Computed values

According to DD-r2SCANH with spin-orbit coupling, Be2MgTe3 (#9) has a calculated band gap of 2.91 eV.